{"formula": "rhombohedral LaAl3S6", "sg": "R3", "xc": "DFT (r2SCAN)", "harmonic average of the effective mass of holes over crystal directions [m0]": 0.589, "isotropic shear modulus μ (Hill approximation) [GPa]": 31.74, "Hill-averaged Young's modulus [GPa]": 83.62, "polycrystalline Poisson's ratio ν (Hill average)": 0.318, "polycrystalline P-wave velocity [km/s]": 5.804, "S-wave velocity of the polycrystalline material [km/s]": 3.002}